First-principles data

Cu2SiTe3 [Cc], interstitial C; a hydrogen-like model (on r2SCAN+rVV10's band mass) (remark: a hydrogen-like estimate); depth of the deepest CTL from the closest band edge: 0.11 eV
NaInBr4 [P2_12_12_1], hydrogen interstitial defect (H_i); r2SCAN+rVV10, against HSE06's band edges; depth of the deepest CTL from the closest band edge: 1.28 eV; position of the defect's donor level below E_CBM: 1.28 eV; defect formation energy of interstitial hydrogen in the +1 charge state for EF at the top of the valence band: -0.67 eV
LuTa3O9 [P21/m], interstitial Mg; r2SCAN, against HSE06's band edges; depth of the deepest CTL from the closest band edge: 0.27 eV
cubic perovskite barium zirconate, zinc interstitial defect (Zn_i); r2SCAN, against HSE06's band edges; depth of the deepest CTL from the closest band edge: 0.27 eV
n = 3 Ruddlesden–Popper Sr4Ti3O10, magnesium atom occupying a titanium lattice site (Mg_Ti); r2SCAN, against HSE06's band edges; depth of the deepest CTL from the closest band edge: 0.69 eV; defect emission peak energy: 1.60 eV; classical barrier for nonradiative carrier capture: 0.60 eV
C5H8O4 [P2_1/c], nitrogen atom occupying an oxygen lattice site (N_O); r2SCAN+rVV10, against HSE06's band edges; depth of the deepest CTL from the closest band edge: 1.71 eV; defect acceptor level above the valence band edge: 3.12 eV; classical barrier for nonradiative carrier capture: 2.65 eV; acceptor PL peak energy: 2.52 eV
GeAsSe [Pnna], hydrogen interstitial defect (H_i); r2SCAN+rVV10, against HSE06's band edges; depth of the deepest CTL from the closest band edge: 0.67 eV; position of the defect's donor level below E_CBM: 0.67 eV; defect acceptor level above the valence band edge: 1.60 eV; defect formation energy of interstitial hydrogen in the +1 charge state for EF at the top of the valence band: 0.24 eV
ordered W0.75Mo0.25Se2 [P-6m2], tantalum atom occupying a tungsten lattice site (Ta_W); r2SCAN+rVV10, against HSE06's band edges; depth of the deepest CTL from the closest band edge: 0.26 eV; defect acceptor level above the valence band edge: 0.26 eV; classical barrier for nonradiative carrier capture: 33.65 eV; acceptor PL peak energy: 1.16 eV
Y2ScN3 [P-3m1], cobalt interstitial defect (Co_i); r2SCAN, against HSE06's band edges; depth of the deepest CTL from the closest band edge: 0.34 eV
α-silicon nitride [P31c], zinc atom occupying a silicon lattice site (Zn_Si); r2SCAN, against HSE06's band edges; depth of the deepest CTL from the closest band edge: 1.97 eV; defect emission peak energy: 3.39 eV; classical barrier for nonradiative carrier capture: 3.73 eV
trigonal GST-147, hydrogen interstitial defect (H_i); r2SCAN+rVV10, against HSE06's band edges; depth of the deepest CTL from the closest band edge: 0.22 eV; position of the defect's donor level below E_CBM: 0.22 eV; defect acceptor level above the valence band edge: 0.29 eV; defect formation energy of interstitial hydrogen in the +1 charge state for EF at the top of the valence band: 1.53 eV
MoSCl [F-43m], hydrogen interstitial defect (H_i); r2SCAN+rVV10, against HSE06's band edges; depth of the deepest CTL from the closest band edge: 0.53 eV; position of the defect's donor level below E_CBM: 0.53 eV; defect acceptor level above the valence band edge: 1.33 eV; defect formation energy of interstitial hydrogen in the +1 charge state for EF at the top of the valence band: 1.06 eV
ZrMoO5 [C2/c], cobalt interstitial defect (Co_i); r2SCAN, against HSE06's band edges; depth of the deepest CTL from the closest band edge: 1.58 eV
Ag2MgGeO4 [I-4], cobalt interstitial defect (Co_i); r2SCAN, against HSE06's band edges; depth of the deepest CTL from the closest band edge: 0.76 eV
Sc2GeTe4 [C2/m], beryllium atom occupying a scandium lattice site (Be_Sc); a hydrogen-like model (on r2SCAN+rVV10's band mass) (remark: a hydrogen-like estimate); depth of the deepest CTL from the closest band edge: 0.00 eV; beryllium acceptor depth relative to the valence band edge: 0.00 eV
MgCd2Te3 [Cc], interstitial H; r2SCAN+rVV10, against HSE06's band edges; depth of the deepest CTL from the closest band edge: 0.99 eV; position of the defect's donor level below E_CBM: 0.99 eV; defect acceptor level above the valence band edge: 1.16 eV; defect formation energy of interstitial hydrogen in the +1 charge state for EF at the top of the valence band: 0.89 eV
Bi2(SeO3)2(SeO4) [C2/c], N on O's site; r2SCAN, against HSE06's band edges; depth of the deepest CTL from the closest band edge: 2.48 eV; defect acceptor level above the valence band edge: 2.51 eV; classical barrier for nonradiative carrier capture: 0.46 eV; acceptor PL peak energy: 1.41 eV
BN [F-43m], C on N's site; r2SCAN, against HSE06's band edges; depth of the deepest CTL from the closest band edge: 1.31 eV; defect acceptor level above the valence band edge: 1.31 eV; classical barrier for nonradiative carrier capture: 4.23 eV; acceptor PL peak energy: 3.68 eV
HgCd2Te3 [Cc], interstitial H; a hydrogen-like model (on r2SCAN+rVV10's band mass) (remark: a hydrogen-like estimate); depth of the deepest CTL from the closest band edge: 0.01 eV; position of the defect's donor level below E_CBM: 0.01 eV
galena (lead(II) sulfide) [Fm-3m], cobalt interstitial defect (Co_i); r2SCAN+rVV10, against HSE06's band edges; depth of the deepest CTL from the closest band edge: 0.39 eV
ordered Cd0.75Zn0.25Te [I-42m], manganese interstitial defect (Mn_i); r2SCAN, against HSE06's band edges; depth of the deepest CTL from the closest band edge: 0.07 eV
Re3Se4Cl [P-1], As on Se's site; r2SCAN+rVV10, against HSE06's band edges; depth of the deepest CTL from the closest band edge: 0.29 eV; position of the defect's donor level below E_CBM: 1.41 eV; defect acceptor level above the valence band edge: 0.29 eV; classical barrier for nonradiative carrier capture: 9.53 eV; acceptor PL peak energy: 1.36 eV